K2MnI5Cl (space group I4mm) by LDA (remark: doubtful: it includes the strain energy of another functional's geometry) -> ΔH_mix relative to K2MnCl6 (Fm-3m) and K2MnI6 (Fm-3m) 10.29 meV per atom
K2MnI3Cl3 (space group Fmm2) by LDA (remark: doubtful: it includes the strain energy of another functional's geometry) -> ΔH_mix relative to K2MnCl6 (Fm-3m) and K2MnI6 (Fm-3m) 20.21 meV per atom